Computed values

According to ωB97M-V//ωB97X-D3(BJ), the gas-phase dissociation Ta(OMe)5⁺ → Ta(OMe)4 + OCH3⁺ (rearranged) (remark: not checked against measurements) has an E$_{diss}$ at 0 K of 3.34 eV.

At the ωB97M-V//ωB97X-D3(BJ) level, I atom loss from gas-phase TaI$_{4}$⁻ to give TaI$_{3}$⁻ (remark: not checked against measurements) shows an E$_{diss}$ at 0 K of 3.55 eV.

According to ωB97M-V//ωB97X-D3(BJ), the gas-phase dissociation Nb(NH2)⁺ → Nb + NH2⁺ (remark: not checked against measurements) has an E$_{diss}$ at 0 K of 8.50 eV.

At the ωB97M-V//ωB97X-D3(BJ) level, the gas-phase dissociation FeI2(CO)4⁺ (rearranged) → FeI2(CO)3 + CO⁺ (remark: not checked against measurements; a ground state's spin is unsure) shows an E$_{diss}$ at 0 K of 7.09 eV.

According to ωB97M-V//ωB97X-D3(BJ), the gas-phase dissociation PhCN⁺ → Ph⁺ + CN (parent molecule: benzonitrile) (remark: not checked against measurements) has an E$_{diss}$ at 0 K of 4.55 eV.

According to ωB97M-V//ωB97X-D3(BJ), the dissociation of gaseous Ti(SH)$_{2}$⁻ into Ti(SH)⁻ and SH (remark: not checked against measurements; a ground state's spin is unsure) has an E$_{diss}$ at 0 K of 4.04 eV.

At the ωB97M-V//ωB97X-D3(BJ) level, the gas-phase dissociation WCl5(OiPr)⁻ → WCl5⁻ + OiPr (remark: not checked against measurements; far from the other functionals) shows an E$_{diss}$ at 0 K of 3.15 eV.

At the ωB97M-V//ωB97X-D3(BJ) level, Br atom loss from gas-phase CoBr(CO)⁻ to give Co(CO)⁻ (remark: not checked against measurements; unsure, as CCSD(T) disagrees; spin-contaminated) shows an E$_{diss}$ at 0 K of 5.15 eV.

At the ωB97M-V//ωB97X-D3(BJ) level, the gas-phase dissociation BMe3(NCMe)⁻ → BMe2(NCMe)⁻ + CH3 (NCMe: acetonitrile) (remark: not checked against measurements) shows an E$_{diss}$ at 0 K of 2.08 eV.

At the ωB97M-V//ωB97X-D3(BJ) level, the gas-phase dissociation AsOF3⁺ → AsF3 + O⁺ (remark: not checked against measurements) shows an E$_{diss}$ at 0 K of 4.30 eV.

According to ωB97M-V//ωB97X-D3(BJ), the gas-phase dissociation AlH2Cl⁺ → AlHCl⁺ + H (remark: not checked against measurements) has an E$_{diss}$ at 0 K of 0.19 eV.

At the ωB97M-V//ωB97X-D3(BJ) level, the gas-phase dissociation Mg(NH2)(NEt2)⁺ → Mg(NH2)⁺ + NEt2 (remark: not checked against measurements) shows an E$_{diss}$ at 0 K of 3.01 eV.

According to ωB97M-V//ωB97X-D3(BJ), the gas-phase dissociation SiMe2Br⁺ → SiMe2 + Br⁺ (remark: not checked against measurements) has an E$_{diss}$ at 0 K of 8.08 eV.

At the ωB97M-V//ωB97X-D3(BJ) level, the gas-phase dissociation CoCl2Br⁻ → CoCl2⁻ + Br (remark: not checked against measurements) shows an E$_{diss}$ at 0 K of 3.08 eV.

At the ωB97M-V//ωB97X-D3(BJ) level, the gas-phase dissociation Ge(CH2tBu)Cl3⁻ → GeCl3 + CH2tBu⁻ (remark: not checked against measurements) shows an E$_{diss}$ at 0 K of 4.42 eV.

According to ωB97M-V//ωB97X-D3(BJ), the gas-phase dissociation SiH2MeCl⁺ → SiH2Me⁺ + Cl (remark: not checked against measurements) has an E$_{diss}$ at 0 K of 1.61 eV.

According to ωB97M-V//ωB97X-D3(BJ), the dissociation of gaseous ScCl$_{3}$(C$_{2}$H$_{4}$)⁻ into ScCl$_{3}$⁻ and C$_{2}$H$_{4}$ (remark: not checked against measurements) has an E$_{diss}$ at 0 K of 0.84 eV.

According to ωB97M-V//ωB97X-D3(BJ), the gas-phase dissociation NiCl2(cod)⁺ (rearranged) → NiCl2⁺ + cod (cod: 1,5-cyclooctadiene) (remark: not checked against measurements; spin-contaminated; a ground state's spin is unsure) has an E$_{diss}$ at 0 K of 4.18 eV.

At the ωB97M-V//ωB97X-D3(BJ) level, the gas-phase dissociation NiF3⁻ → NiF2 + F⁻ (remark: not checked against measurements) shows an E$_{diss}$ at 0 K of 3.30 eV.

At the ωB97M-V//ωB97X-D3(BJ) level, the gas-phase dissociation ZnCl(O2CH)⁺ (rearranged) → ZnCl + O2CH⁺ (rearranged) (remark: not checked against measurements) shows an E$_{diss}$ at 0 K of 1.14 eV.

According to ωB97M-V//ωB97X-D3(BJ), the gas-phase dissociation SiPhCl3⁻ → SiPhCl2⁻ + Cl (remark: not checked against measurements) has an E$_{diss}$ at 0 K of 2.71 eV.

At the ωB97M-V//ωB97X-D3(BJ) level, CBr$_{2}$⁻(g) → CBr(g) + Br⁻(g) (remark: not checked against measurements) shows an E$_{diss}$ at 0 K of 1.29 eV.

According to ωB97M-V//ωB97X-D3(BJ), the gas-phase dissociation Ru(EtCp)Me(CO)⁺ → RuMe(CO)⁺ + EtCp (remark: not checked against measurements) has an E$_{diss}$ at 0 K of 4.17 eV.

At the ωB97M-V//ωB97X-D3(BJ) level, the dissociation of VCl⁻ into V⁻ and Cl in the gas phase (remark: not checked against measurements) shows an E$_{diss}$ at 0 K of 4.99 eV.